{"compound": "Al1 Co1 Ti1", "space_group": "Cmcm, no. 63", "system": "neutral Al monovacancy (V_Al), 36 atoms/cell", "method": "r2SCAN+rVV10", "average DOS within approximately ±0.4 eV of the Fermi level [states/eV per atom]": 0.764}
{"compound": "Al3 Au1 Y4(110)", "space_group": "P4/mmm, no. 123", "system": "t_film = 7.6 Å", "method": "TM", "average DOS within approximately ±0.2 eV of the Fermi level [states/eV per atom]": 0.950}
{"compound": "Au1 Fe2 Pd6(001)", "space_group": "Fmmm, no. 69", "system": "t_film = 11.7 Å", "method": "r2SCAN", "surface formation energy [J/m²]": 1.90}
{"compound": "ramsdellite-type titanium dioxide", "system": "Zn substituting for Ti (Zn_Ti), 1/8 substitution", "method": "PBEsol", "net μ_spin per cell [Bohr magnetons]": 1.956, "maximum atom-resolved spin moment [Bohr magnetons]": 0.393}
{"compound": "Ga2 Hf1 Mo2", "system": "thin film exposing the (100) face, roughly 10 angstroms thick, using the ordered phase's crystallographic axes, outermost gallium atoms replaced by indium", "method": "HSE06", "theoretical E_gap [eV]": 0.00}
{"compound": "Hf1 P2 Sc1(110)", "space_group": "I4_1/amd, no. 141", "system": "t_film = 9.2 Å", "method": "HISS", "remark": "doubtful: it includes the strain energy of another functional's geometry", "surface formation energy [J/m²]": 1.75}
{"compound": "Ni6 Pt1 Sn1", "space_group": "P-6m2, no. 187", "method": "r2SCAN", "average DOS within approximately ±0.4 eV of the Fermi level [states/eV per atom]": 1.095, "spin polarisation near the Fermi level [%]": -56.58, "maximum atom-resolved spin moment [Bohr magnetons]": 0.569}
{"compound": "Cu4 Ga3 O8 Y1", "space_group": "C2/m, no. 12", "method": "PBEsol", "remark": "doubtful", "directional harmonic mean hole mass ⟨1/m_h*⟩⁻¹ [m₀]": 3.524}
{"compound": "Cu2 In1 Rh1(100)", "space_group": "I-4m2, no. 119", "system": "t_film = 7.8 Å", "method": "PBEsol", "surface formation energy [J/m²]": 1.66}
{"compound": "S2 Sc3 Se1(001)", "space_group": "Immm, no. 71", "system": "t_film = 22.2 Å", "method": "optB86b-vdW", "remark": "doubtful: it includes the strain energy of another functional's geometry", "surface formation energy [J/m²]": 1.43}
{"compound": "Mo2 N4 Ti1 V1(11-20)", "space_group": "P3m1, no. 156", "system": "t_film = 7.0 Å", "method": "r2SCAN+SOC", "electron work function [eV]": 3.78}
{"compound": "Ga1 Ni1 Sc2(110)", "space_group": "P4/mmm, no. 123", "system": "t_film = 6.8 Å", "method": "HSE06", "theoretical E_gap [eV]": 0.00}
{"compound": "La2 Sb1(100)", "space_group": "P4/nmm, no. 129", "system": "t_film = 9.2 Å", "method": "PBEsol", "electron work function [eV]": 2.92}
{"compound": "Ba1 Bi1 Hg1 Rb1(110)", "space_group": "F-43m, no. 216", "system": "t_film = 11.9 Å", "method": "r2SCAN", "electron affinity (EA) [eV]": 1.89}
{"compound": "Cu4 Ni1", "system": "thin film exposing the (110) face, roughly 8 Å in thickness, a {210} face of the cubic parent, outermost copper substituted with cobalt", "method": "PBEsol+DMFT", "theoretical E_gap [eV]": 0.00}
{"compound": "Cd1 Hg2 S1 Se2(100)", "space_group": "Cmc2_1, no. 36", "system": "t_film = 6.4 Å", "method": "Stillinger-Weber (force field)", "surface formation energy [J/m²]": 0.55}
{"compound": "RuRh3", "space_group": "Pm-3m", "method": "PBEsol", "average DOS within approximately ±0.2 eV of the Fermi level [states/eV per atom]": 1.162, "mean Fermi speed [10⁵ m/s]": 5.105}
{"compound": "Bi1 Ga2 Sb1", "space_group": "I-42d, no. 122", "method": "PBEsol", "volume [A^3/atom]": 30.0}
{"compound": "Ca1 Ga1 Ge1 Rh3", "space_group": "P-6m2, no. 187", "system": "neutral Ca monovacancy (V_Ca), 36-site supercell, all Δμ = 0 relative to the elemental phases", "method": "PBEsol", "formation enthalpy [eV]": 4.19}
{"compound": "In2 Rh1(111)", "space_group": "Fm-3m, no. 225", "system": "t_film = 3.6 Å", "method": "rMS-RPBEl", "electron work function [eV]": 4.06}
{"compound": "samarium oxyfluoride(001)", "space_group": "Pnma, no. 62", "system": "t_film = 3.4 Å", "method": "PBEsol", "average nearest-neighbor distance [angstrom]": 2.235, "height difference between the highest and lowest nuclei in the film [angstrom]": 2.079, "minimum interatomic distance [angstrom]": 2.172}
{"compound": "Fe8 Hf3 V1", "space_group": "R3m, no. 160", "system": "neutral vanadium on the Hf site (next to 12 Fe and 4 Hf), 36-site supercell, all Δμ = 0 relative to the elemental phases", "method": "PET-OMat-S (machine-learned potential)", "formation enthalpy [eV]": 0.86}
{"compound": "O5 Sc2 Sr2", "space_group": "C2/m, no. 12", "method": "HSE06", "theoretical E_gap [eV]": 5.23}
{"compound": "Br6 Co1 Mg2", "space_group": "P-31m, no. 162", "system": "isolated sheet, 2-layer-thick film", "method": "HSE06", "theoretical E_gap [eV]": 3.78}